Calculated properties

Compound, Case, Theory, Remark, Result
gaseous SnF3Br, name: bromotrifluorotin, binary-encounter-Bethe (BEB) theory on G0W0 levels//ωB97X-D3(BJ), this method missed its lab check, maximum total electron-impact ionization cross section 9.89 Å²
Cr adatom at a close-packed Rh(100) step, -, transition-state theory on RPBE with PBEsol's prefactor, the same calculation in r2SCAN+rVV10 missed its lab check on barriers; functionals disagree on its spin, "intralayer hop rate per path on the terrace, 25 °C 28 s⁻¹; intralayer hop rate per path on the terrace, 100 °C 5100 s⁻¹; intralayer hop rate per path on the terrace, 250 °C 1.9e+06 s⁻¹; intralayer hop rate per path on the terrace, 400 °C 5.1e+07 s⁻¹"